When an O atom (bonded to 2 In and 1 Ga; 3.75 Å from the defect) at an O vacancy holding two H (charge +2; as one H on metal and a hydroxyl; the missing O was bonded to 2 In, 1 Ga and 1 Zn; nearest metals Ga at 1.9 Å, Zn at 2.1 Å, In at 2.3 Å, In at 2.5 Å and Zn at 3.3 Å) in a-InGaZnO4 (cooling rate 3 K/ps) is calculated with LAK on r2SCAN geometries (remark: such values missed their lab check; a learned potential made the glass), the quadrupole coupling C_Q of ¹⁷O is 4.91 MHz.